Simulation summary

DFT (r2SCAN) gives the (001) face of La2Cu3Ga (Fmmm) (top layer half a layer of CuGa, then 2 Cu and, on the other side, top layer half a layer of CuGa, then 2 La) a mean surface energy γ of 1.23 J/m² and an isotropic part of the mean tensile surface stress of 0.7 N/m. DFT (r2SCAN) gives the (001) face of Tb2CoGa8 (P4/mmm) (top layer 2 Ga, then Co and, on the other side, top layer TbGa, then 2 Ga) a mean surface energy γ of 1.20 J/m² and an isotropic part of the mean tensile surface stress of 2.0 N/m.